Relaxed structures from a DFT study of O3 adsorbed on Ru(10-15) precovered with 1.8 acac per nm²

They can include metastable forms and reference structures, such as a clean host or a free molecule. Learned potentials proposed many of the starting structures, and made any amorphous part.

A slab (C15H21O9Ru100), relaxed in rev-vdW-DF2 with the first 50 atoms held:
145
Lattice="14.2115 0 0 -6.4626 11.9131 0 0 0 27.5" pbc="T T F"
Ru 7.378 0.919 6
Ru 6.086 3.301 6
Ru 4.793 5.684 6
Ru 3.501 8.067 6
Ru 2.208 10.449 6
Ru 0.273 0.148 6.134
Ru -1.02 2.53 6.134
Ru -2.312 4.913 6.134
Ru -3.605 7.296 6.134
Ru -4.897 9.678 6.134
Ru 4.793 1.058 6.803
Ru 3.501 3.441 6.803
Ru 2.208 5.824 6.803
Ru 0.916 8.206 6.803
Ru -0.377 10.589 6.803
Ru 11.899 0.287 6.937
Ru 10.607 2.67 6.937
Ru 9.314 5.053 6.937
Ru 8.022 7.435 6.937
Ru 6.729 9.818 6.937
Ru 2.208 1.198 7.607
Ru 0.916 3.581 7.607
Ru -0.377 5.963 7.607
Ru -1.669 8.346 7.607
Ru -2.962 10.729 7.607
Ru 9.314 0.427 7.741
Ru 8.022 2.81 7.741
Ru 6.729 5.192 7.741
Ru 5.437 7.575 7.741
Ru 4.144 9.957 7.741
Ru -0.377 1.338 8.41
Ru -1.669 3.72 8.41
Ru -2.962 6.103 8.41
Ru -4.254 8.485 8.41
Ru -5.547 10.868 8.41
Ru 6.729 0.567 8.544
Ru 5.437 2.949 8.544
Ru 4.144 5.332 8.544
Ru 2.852 7.714 8.544
Ru 1.559 10.097 8.544
Ru 11.25 1.477 9.214
Ru 9.957 3.86 9.214
Ru 8.665 6.242 9.214
Ru 7.372 8.625 9.214
Ru 6.08 11.008 9.214
Ru 4.144 0.706 9.348
Ru 2.852 3.089 9.348
Ru 1.559 5.471 9.348
Ru 0.267 7.854 9.348
Ru -1.026 10.237 9.348
Ru 8.683 1.625 10.024
Ru 7.372 4 10.032
Ru 6.081 6.386 10.034
Ru 4.793 8.77 10.025
Ru 3.496 11.154 10.008
Ru 1.577 0.854 10.136
Ru 0.281 3.227 10.133
Ru -1.01 5.615 10.125
Ru -2.308 7.995 10.113
Ru -3.593 10.384 10.126
Ru 4.795 4.149 10.747
Ru 6.085 1.765 10.777
Ru 3.491 6.52 10.812
Ru 2.203 8.903 10.783
Ru 0.908 11.295 10.779
Ru 13.177 0.983 10.946
Ru 10.597 5.757 10.948
Ru 8.02 10.512 10.938
Ru 11.884 3.362 10.962
Ru 9.309 8.125 10.952
Ru 0.902 6.677 11.645
Ru -0.402 9.017 11.622
Ru -1.685 11.421 11.643
Ru 10.586 1.126 11.736
Ru 3.488 1.874 11.667
Ru 9.279 3.501 11.725
Ru 2.168 4.268 11.651
Ru 8.033 5.898 11.686
Ru 6.699 8.261 11.725
Ru 5.391 10.641 11.728
Ru -0.437 4.448 12.325
Ru -1.697 6.789 12.325
Ru -2.984 9.174 12.316
Ru -4.261 11.514 12.324
Ru 0.855 2.034 12.372
Ru 7.973 1.277 12.462
Ru 6.749 3.6 12.534
Ru 5.425 6.082 12.528
Ru 4.074 8.392 12.487
Ru 2.784 10.768 12.473
Ru 11.28 4.609 13.113
Ru 8.72 9.336 13.118
Ru 7.428 11.675 13.14
Ru 12.618 2.201 13.154
Ru 4.163 3.802 13.17
Ru 10.022 6.983 13.155
Ru 5.431 1.366 13.317
Ru 2.856 6.179 13.337
Ru 1.614 8.643 13.318
Ru 0.289 10.956 13.274
O 5.809 4.686 13.949
O 0.187 2.182 14.435
O 10.212 5.478 14.754
O 8.853 7.941 14.759
C 0.394 0.901 14.888
H 2.553 1.062 14.86
O 11.651 1.523 14.863
H 8.95 3.069 15.004
H -1.313 7.146 15.105
H 6.35 8.552 15.069
H -1.9 10.512 15.129
H 3.963 11.064 15.083
O 5.599 0.86 15.201
O 2.921 6.269 15.184
O 0.841 8.625 15.213
C -0.813 10.388 15.153
C 13.508 0.069 15.325
C 12.126 0.408 15.312
C -0.074 11.65 15.262
C -0.372 9.053 15.372
C 1.749 0.707 15.524
C 9.224 5.097 15.521
C 8.004 7.294 15.517
H 8.225 0.705 15.827
C -1.359 8.007 15.798
H -2.389 8.382 15.847
H -4.536 11.564 15.768
C 9.215 3.658 15.907
C 8.195 5.964 15.911
H 7.319 11.092 15.895
C 4.656 11.377 15.889
C 6.795 8.056 15.95
O 3.439 6.949 16.148
H 10.222 3.326 16.203
H 1.713 10.861 16.18
C 1.125 11.788 16.164
H 5.108 10.482 16.332
H 6.038 7.416 16.419
H 1.796 1.302 16.453
H 7.416 5.534 16.538
H 4.054 11.905 16.643
H 8.484 3.444 16.695
H 7.095 8.847 16.66
H -1.054 7.63 16.788
H 7.239 0.095 17.189

A slab (C15H21O9Ru100), relaxed in rev-vdW-DF2 with the first 50 atoms held:
145
Lattice="14.2115 0 0 -6.4626 11.9131 0 0 0 27.5" pbc="T T F"
Ru 7.378 0.919 6
Ru 6.086 3.301 6
Ru 4.793 5.684 6
Ru 3.501 8.067 6
Ru 2.208 10.449 6
Ru 0.273 0.148 6.134
Ru -1.02 2.53 6.134
Ru -2.312 4.913 6.134
Ru -3.605 7.296 6.134
Ru -4.897 9.678 6.134
Ru 4.793 1.058 6.803
Ru 3.501 3.441 6.803
Ru 2.208 5.824 6.803
Ru 0.916 8.206 6.803
Ru -0.377 10.589 6.803
Ru 11.899 0.287 6.937
Ru 10.607 2.67 6.937
Ru 9.314 5.053 6.937
Ru 8.022 7.435 6.937
Ru 6.729 9.818 6.937
Ru 2.208 1.198 7.607
Ru 0.916 3.581 7.607
Ru -0.377 5.963 7.607
Ru -1.669 8.346 7.607
Ru -2.962 10.729 7.607
Ru 9.314 0.427 7.741
Ru 8.022 2.81 7.741
Ru 6.729 5.192 7.741
Ru 5.437 7.575 7.741
Ru 4.144 9.957 7.741
Ru -0.377 1.338 8.41
Ru -1.669 3.72 8.41
Ru -2.962 6.103 8.41
Ru -4.254 8.485 8.41
Ru -5.547 10.868 8.41
Ru 6.729 0.567 8.544
Ru 5.437 2.949 8.544
Ru 4.144 5.332 8.544
Ru 2.852 7.714 8.544
Ru 1.559 10.097 8.544
Ru 11.25 1.477 9.214
Ru 9.957 3.86 9.214
Ru 8.665 6.242 9.214
Ru 7.372 8.625 9.214
Ru 6.08 11.008 9.214
Ru 4.144 0.706 9.348
Ru 2.852 3.089 9.348
Ru 1.559 5.471 9.348
Ru 0.267 7.854 9.348
Ru -1.026 10.237 9.348
Ru 8.671 1.62 10.022
Ru 7.371 3.998 10.022
Ru 6.084 6.382 10.038
Ru 4.788 8.763 10.023
Ru 3.508 11.154 10.018
Ru 1.569 0.853 10.122
Ru 0.277 3.233 10.125
Ru -1.003 5.613 10.135
Ru -2.302 7.999 10.136
Ru -3.595 10.38 10.122
Ru 4.8 4.148 10.745
Ru 6.079 1.762 10.773
Ru 3.495 6.517 10.813
Ru 2.21 8.907 10.771
Ru 0.924 11.288 10.767
Ru 13.189 0.981 10.941
Ru 11.896 3.361 10.943
Ru 10.6 5.754 10.944
Ru 8.024 10.515 10.936
Ru 9.296 8.136 10.965
Ru 0.899 6.67 11.641
Ru -0.39 9.04 11.636
Ru -1.683 11.423 11.63
Ru 10.589 1.115 11.715
Ru 3.477 1.862 11.669
Ru 9.267 3.482 11.734
Ru 2.16 4.266 11.653
Ru 8.036 5.907 11.701
Ru 6.693 8.261 11.716
Ru 5.413 10.65 11.719
Ru 0.88 2.037 12.326
Ru -0.39 4.368 12.331
Ru -3.023 9.217 12.327
Ru -4.276 11.55 12.325
Ru -1.717 6.807 12.377
Ru 7.943 1.275 12.468
Ru 6.756 3.58 12.528
Ru 5.429 6.087 12.529
Ru 4.089 8.379 12.485
Ru 2.86 10.768 12.455
Ru 12.572 2.17 13.15
Ru 11.3 4.556 13.133
Ru 10.039 6.968 13.147
Ru 7.485 11.772 13.134
Ru 4.148 3.784 13.164
Ru 8.643 9.358 13.154
Ru 5.41 1.359 13.336
Ru 2.849 6.172 13.333
Ru 1.535 8.592 13.275
Ru 0.342 10.949 13.273
O 5.802 4.674 13.918
O -2.466 6.945 14.45
O 8.978 6.26 14.78
C -2.279 5.658 14.911
H -2.402 10.113 14.925
H -0.12 5.799 14.981
O 7.801 9.227 14.977
H 5.886 10.963 15.036
O 5.223 0.62 15.148
O 12.269 1.648 15.089
C 13.4 0.949 15.236
O 2.841 6.203 15.178
C -0.633 11.312 15.174
C 6.877 11.419 15.154
H 8.183 3.486 15.324
C 10.816 4.81 15.288
C 9.438 5.193 15.319
O 1.422 8.967 15.274
C 7.997 10.503 15.286
C 0.802 11.319 15.404
H 0.284 2.763 15.531
H -0.983 9.203 15.529
H 3.814 9.744 15.53
C 1.721 10.229 15.456
H 7.701 0.389 15.605
H 1.32 1.332 15.618
C -0.961 5.491 15.62
C -1.515 10.16 15.577
H 3.474 11.518 15.585
H -4.272 11.473 15.668
C 0.329 1.72 15.865
H 11.08 3.911 15.852
H -0.819 4.453 15.943
C 3.132 10.521 15.9
C 8.442 4.314 16.012
C -4.981 10.773 16.126
H 7.52 4.873 16.213
O 3.297 6.725 16.255
H -4.469 9.814 16.271
H -0.955 6.14 16.515
H -1.86 10.324 16.614
H 8.854 3.876 16.931
H 0.21 1.701 16.964
H 3.152 10.486 17.004
H -5.272 11.178 17.108

A slab (C15H21O9Ru100), relaxed in rev-vdW-DF2 with the first 50 atoms held:
145
Lattice="14.2115 0 0 -6.4626 11.9131 0 0 0 27.5" pbc="T T F"
Ru 7.378 0.919 6
Ru 6.086 3.301 6
Ru 4.793 5.684 6
Ru 3.501 8.067 6
Ru 2.208 10.449 6
Ru 0.273 0.148 6.134
Ru -1.02 2.53 6.134
Ru -2.312 4.913 6.134
Ru -3.605 7.296 6.134
Ru -4.897 9.678 6.134
Ru 4.793 1.058 6.803
Ru 3.501 3.441 6.803
Ru 2.208 5.824 6.803
Ru 0.916 8.206 6.803
Ru -0.377 10.589 6.803
Ru 11.899 0.287 6.937
Ru 10.607 2.67 6.937
Ru 9.314 5.053 6.937
Ru 8.022 7.435 6.937
Ru 6.729 9.818 6.937
Ru 2.208 1.198 7.607
Ru 0.916 3.581 7.607
Ru -0.377 5.963 7.607
Ru -1.669 8.346 7.607
Ru -2.962 10.729 7.607
Ru 9.314 0.427 7.741
Ru 8.022 2.81 7.741
Ru 6.729 5.192 7.741
Ru 5.437 7.575 7.741
Ru 4.144 9.957 7.741
Ru -0.377 1.338 8.41
Ru -1.669 3.72 8.41
Ru -2.962 6.103 8.41
Ru -4.254 8.485 8.41
Ru -5.547 10.868 8.41
Ru 6.729 0.567 8.544
Ru 5.437 2.949 8.544
Ru 4.144 5.332 8.544
Ru 2.852 7.714 8.544
Ru 1.559 10.097 8.544
Ru 11.25 1.477 9.214
Ru 9.957 3.86 9.214
Ru 8.665 6.242 9.214
Ru 7.372 8.625 9.214
Ru 6.08 11.008 9.214
Ru 4.144 0.706 9.348
Ru 2.852 3.089 9.348
Ru 1.559 5.471 9.348
Ru 0.267 7.854 9.348
Ru -1.026 10.237 9.348
Ru 8.679 1.623 10.022
Ru 7.374 3.998 10.034
Ru 6.084 6.389 10.037
Ru 4.79 8.765 10.015
Ru 3.501 11.153 10.018
Ru 1.573 0.86 10.138
Ru 0.278 3.232 10.129
Ru -1.01 5.616 10.116
Ru -2.31 7.995 10.12
Ru -3.597 10.389 10.131
Ru 4.796 4.148 10.748
Ru 6.083 1.762 10.78
Ru 3.495 6.521 10.815
Ru 2.204 8.899 10.782
Ru 0.905 11.291 10.777
Ru 13.183 0.985 10.942
Ru 10.602 5.741 10.945
Ru 8.008 10.511 10.946
Ru 11.884 3.372 10.952
Ru 9.302 8.129 10.953
Ru -0.398 9.012 11.614
Ru -1.683 11.421 11.633
Ru 10.585 1.113 11.723
Ru 3.489 1.865 11.667
Ru 9.282 3.493 11.727
Ru 2.162 4.265 11.653
Ru 8.036 5.891 11.687
Ru 0.9 6.674 11.653
Ru 6.707 8.253 11.743
Ru 5.393 10.635 11.728
Ru 0.856 2.059 12.333
Ru -0.396 4.418 12.324
Ru -1.691 6.774 12.324
Ru -2.975 9.126 12.31
Ru -4.289 11.524 12.369
Ru 7.976 1.27 12.464
Ru 6.753 3.594 12.531
Ru 5.423 6.084 12.526
Ru 4.076 8.391 12.489
Ru 2.78 10.766 12.471
Ru 12.582 2.219 13.113
Ru 10.013 6.949 13.105
Ru 8.737 9.367 13.147
Ru 7.375 11.759 13.146
Ru 4.157 3.792 13.172
Ru 11.313 4.587 13.161
Ru 5.433 1.365 13.316
Ru 2.849 6.175 13.339
Ru 1.614 8.641 13.318
Ru 0.276 10.953 13.264
O 5.808 4.681 13.938
O -4.526 10.86 14.438
O 10.17 5.59 14.745
O 11.603 3.165 14.791
O 7.67 8.87 14.849
H 2.238 1.53 14.903
C -5.515 11.709 14.891
H 4.955 9.242 15.04
H -1.29 7.168 15.071
O 5.646 0.885 15.201
O 2.849 6.223 15.184
O 0.855 8.645 15.215
C -0.795 10.417 15.178
H -1.881 10.555 15.173
H 7.423 5.629 15.321
C 6.971 9.849 15.317
C 7.407 11.206 15.32
C -0.036 11.668 15.254
C -0.36 9.077 15.366
H 10.873 0.756 15.584
C 1.499 1.035 15.554
C 9.423 5.01 15.64
H 8.243 0.768 15.747
C 10.75 2.875 15.734
H 0.701 1.751 15.793
C -1.357 8.029 15.763
H -2.388 8.406 15.784
C 5.638 9.473 15.883
H 6.8 11.9 15.902
C 9.723 3.732 16.142
C 8.214 5.757 16.085
H 8.423 6.835 16.146
H 1.828 10.914 16.057
C 1.202 11.816 16.1
O 3.285 6.818 16.235
C 10.936 1.533 16.367
H 2.015 0.747 16.487
H 5.718 8.546 16.468
H 5.188 10.271 16.488
H 11.944 1.479 16.809
H -1.08 7.653 16.762
H 9.064 3.358 16.925
H 7.826 5.38 17.04
H 7.367 0.083 17.15
H 10.194 1.333 17.148

A slab (C15H21O9Ru100), relaxed in rev-vdW-DF2 with the first 50 atoms held:
145
Lattice="14.2115 0 0 -6.4626 11.9131 0 0 0 27.5" pbc="T T F"
Ru 7.378 0.919 6
Ru 6.086 3.301 6
Ru 4.793 5.684 6
Ru 3.501 8.067 6
Ru 2.208 10.449 6
Ru 0.273 0.148 6.134
Ru -1.02 2.53 6.134
Ru -2.312 4.913 6.134
Ru -3.605 7.296 6.134
Ru -4.897 9.678 6.134
Ru 4.793 1.058 6.803
Ru 3.501 3.441 6.803
Ru 2.208 5.824 6.803
Ru 0.916 8.206 6.803
Ru -0.377 10.589 6.803
Ru 11.899 0.287 6.937
Ru 10.607 2.67 6.937
Ru 9.314 5.053 6.937
Ru 8.022 7.435 6.937
Ru 6.729 9.818 6.937
Ru 2.208 1.198 7.607
Ru 0.916 3.581 7.607
Ru -0.377 5.963 7.607
Ru -1.669 8.346 7.607
Ru -2.962 10.729 7.607
Ru 9.314 0.427 7.741
Ru 8.022 2.81 7.741
Ru 6.729 5.192 7.741
Ru 5.437 7.575 7.741
Ru 4.144 9.957 7.741
Ru -0.377 1.338 8.41
Ru -1.669 3.72 8.41
Ru -2.962 6.103 8.41
Ru -4.254 8.485 8.41
Ru -5.547 10.868 8.41
Ru 6.729 0.567 8.544
Ru 5.437 2.949 8.544
Ru 4.144 5.332 8.544
Ru 2.852 7.714 8.544
Ru 1.559 10.097 8.544
Ru 11.25 1.477 9.214
Ru 9.957 3.86 9.214
Ru 8.665 6.242 9.214
Ru 7.372 8.625 9.214
Ru 6.08 11.008 9.214
Ru 4.144 0.706 9.348
Ru 2.852 3.089 9.348
Ru 1.559 5.471 9.348
Ru 0.267 7.854 9.348
Ru -1.026 10.237 9.348
Ru 8.671 1.625 10.032
Ru 7.385 4.005 10.023
Ru 6.082 6.389 10.031
Ru 4.799 8.773 10.025
Ru 3.496 11.153 10.03
Ru 1.559 0.859 10.131
Ru 0.277 3.227 10.129
Ru -1.013 5.61 10.122
Ru -2.312 8.009 10.128
Ru -3.605 10.364 10.121
Ru 6.056 1.762 10.765
Ru 4.787 4.147 10.778
Ru 3.49 6.518 10.808
Ru 2.2 8.901 10.772
Ru 0.911 11.286 10.782
Ru 13.143 0.998 10.936
Ru 10.595 5.755 10.937
Ru 8.019 10.511 10.946
Ru 11.876 3.351 10.952
Ru 9.291 8.111 10.967
Ru 3.477 1.889 11.631
Ru 2.195 4.262 11.645
Ru 0.897 6.652 11.613
Ru -1.701 11.398 11.612
Ru 9.29 3.542 11.72
Ru 8.005 5.869 11.712
Ru 6.726 8.275 11.697
Ru -0.405 9.056 11.653
Ru 5.464 10.655 11.699
Ru 10.58 1.107 11.859
Ru 0.864 2.006 12.349
Ru -0.407 4.407 12.332
Ru -1.677 6.804 12.308
Ru -4.242 11.568 12.29
Ru -3.039 9.151 12.357
Ru 7.98 1.226 12.527
Ru 6.701 3.623 12.452
Ru 5.357 5.959 12.493
Ru 4.109 8.403 12.491
Ru 2.755 10.817 12.53
Ru 11.318 4.632 13.088
Ru 7.49 11.68 13.148
Ru 12.611 2.233 13.24
Ru 10.05 6.869 13.184
Ru 1.556 8.593 13.248
Ru 8.616 9.459 13.249
Ru 5.461 1.417 13.265
Ru 4.178 3.768 13.306
Ru 2.873 6.228 13.331
Ru 0.242 10.945 13.331
O 9.591 0.593 13.591
O 4.614 8.318 14.459
O 8.832 7.797 14.633
O 7.916 10.617 14.651
O 10.435 5.532 14.803
O 12.23 1.991 14.891
O 1.427 6.054 14.884
C 3.674 7.499 14.978
H -2.652 9.628 15.039
C 4.428 0.951 15.218
H 3.35 1.137 15.23
O 4.507 3.324 15.198
C 5.242 2.168 15.26
C 2.339 8.165 15.255
O -0.46 11.014 15.255
C 1.274 7.224 15.417
C -1.666 11.505 15.373
H 7.107 3.121 15.711
H 9.665 3.105 15.662
H 5.123 6.064 15.718
H -0.837 7.014 15.703
C -2.726 10.5 15.718
H -3.743 10.91 15.675
C 9.663 5.226 15.81
C 8.339 7.357 15.752
H 6.51 8.451 15.753
H 2.341 9.092 15.848
H 7.098 1.359 16.034
C 6.502 2.28 16.081
C 4.212 6.576 16.061
C 0.023 7.495 16.193
C 8.692 6.107 16.293
H -0.152 8.575 16.291
C 9.905 3.882 16.411
H 3.481 5.813 16.356
C 7.354 8.242 16.434
H 10.974 3.752 16.637
H 7.817 9.217 16.649
H -2.53 10.126 16.738
H 4.463 7.189 16.947
H 6.231 2.481 17.134
H 8.157 5.801 17.19
H 0.126 7.057 17.201
H 9.303 3.72 17.312
H 6.984 7.788 17.361

A slab (C15H21O9Ru100), relaxed in rev-vdW-DF2 with the first 50 atoms held:
145
Lattice="14.2115 0 0 -6.4626 11.9131 0 0 0 27.5" pbc="T T F"
Ru 7.378 0.919 6
Ru 6.086 3.301 6
Ru 4.793 5.684 6
Ru 3.501 8.067 6
Ru 2.208 10.449 6
Ru 0.273 0.148 6.134
Ru -1.02 2.53 6.134
Ru -2.312 4.913 6.134
Ru -3.605 7.296 6.134
Ru -4.897 9.678 6.134
Ru 4.793 1.058 6.803
Ru 3.501 3.441 6.803
Ru 2.208 5.824 6.803
Ru 0.916 8.206 6.803
Ru -0.377 10.589 6.803
Ru 11.899 0.287 6.937
Ru 10.607 2.67 6.937
Ru 9.314 5.053 6.937
Ru 8.022 7.435 6.937
Ru 6.729 9.818 6.937
Ru 2.208 1.198 7.607
Ru 0.916 3.581 7.607
Ru -0.377 5.963 7.607
Ru -1.669 8.346 7.607
Ru -2.962 10.729 7.607
Ru 9.314 0.427 7.741
Ru 8.022 2.81 7.741
Ru 6.729 5.192 7.741
Ru 5.437 7.575 7.741
Ru 4.144 9.957 7.741
Ru -0.377 1.338 8.41
Ru -1.669 3.72 8.41
Ru -2.962 6.103 8.41
Ru -4.254 8.485 8.41
Ru -5.547 10.868 8.41
Ru 6.729 0.567 8.544
Ru 5.437 2.949 8.544
Ru 4.144 5.332 8.544
Ru 2.852 7.714 8.544
Ru 1.559 10.097 8.544
Ru 11.25 1.477 9.214
Ru 9.957 3.86 9.214
Ru 8.665 6.242 9.214
Ru 7.372 8.625 9.214
Ru 6.08 11.008 9.214
Ru 4.144 0.706 9.348
Ru 2.852 3.089 9.348
Ru 1.559 5.471 9.348
Ru 0.267 7.854 9.348
Ru -1.026 10.237 9.348
Ru 8.67 1.621 10.023
Ru 7.387 4.007 10.024
Ru 6.082 6.387 10.021
Ru 4.801 8.776 10.015
Ru 3.5 11.148 10.007
Ru 1.572 0.858 10.127
Ru 0.281 3.24 10.13
Ru -1.014 5.619 10.124
Ru -2.303 8 10.115
Ru -3.603 10.377 10.117
Ru 6.069 1.76 10.777
Ru 4.783 4.139 10.778
Ru 3.498 6.521 10.792
Ru 2.206 8.914 10.795
Ru 0.908 11.282 10.786
Ru 13.179 0.98 10.948
Ru 11.887 3.368 10.942
Ru 9.305 8.124 10.944
Ru 10.585 5.753 10.958
Ru 8.004 10.509 10.956
Ru 3.488 1.897 11.631
Ru -1.694 11.397 11.606
Ru 10.57 1.102 11.725
Ru 9.288 3.492 11.726
Ru 2.208 4.27 11.66
Ru 7.991 5.879 11.722
Ru 0.888 6.647 11.655
Ru 6.712 8.264 11.711
Ru -0.393 9.057 11.673
Ru 5.426 10.647 11.736
Ru -0.434 4.447 12.326
Ru -1.69 6.799 12.326
Ru -2.982 9.161 12.321
Ru -4.27 11.504 12.309
Ru 0.887 1.992 12.36
Ru 7.937 1.233 12.474
Ru 6.698 3.639 12.46
Ru 5.367 5.982 12.488
Ru 4.1 8.393 12.467
Ru 2.776 10.778 12.483
Ru 12.559 2.24 13.148
Ru 11.295 4.596 13.118
Ru 8.721 9.329 13.102
Ru 7.448 11.758 13.15
Ru 2.895 6.236 13.229
Ru 10.021 6.978 13.168
Ru 1.627 8.559 13.23
Ru 5.431 1.428 13.271
Ru 4.167 3.823 13.325
Ru 0.334 10.968 13.335
O 0.674 1.329 14.421
O 8.893 7.984 14.745
H 1.017 3.912 14.844
O 10.27 5.533 14.763
C -0.289 2.195 14.893
O 6.384 11.292 14.857
H -2.549 9.557 15.045
C 4.385 0.9 15.195
H 3.298 1.035 15.192
O 4.371 3.281 15.197
H 6.213 8.183 15.174
O -0.413 11.049 15.236
H 3.719 11.576 15.155
C 12.174 0.372 15.338
C 12.628 1.725 15.329
C 5.144 2.149 15.26
C -1.639 11.473 15.366
C 0.289 3.435 15.52
H 9.618 3.136 15.584
C 8.122 7.395 15.62
H 6.968 3.162 15.723
C 9.425 5.245 15.715
C -2.637 10.418 15.734
H -3.67 10.789 15.731
H -0.496 4.153 15.79
H 12.06 2.421 15.948
C 10.859 0.018 15.956
C 6.911 8.155 16.035
H 7.017 1.401 16.052
C 6.392 2.303 16.091
C 8.399 6.115 16.115
H 7.165 9.203 16.254
H 0.825 3.15 16.444
C 9.617 3.921 16.362
H 10.404 0.861 16.486
H -2.387 10.042 16.741
H 4.537 11.09 16.651
H 10.603 3.896 16.861
H 7.732 5.744 16.893
H 6.403 7.695 16.89
H 6.107 2.495 17.142
H 8.845 3.705 17.109
O -1.724 3.983 18.058
O 11.664 1.947 18.43
O 12.426 2.929 18.842
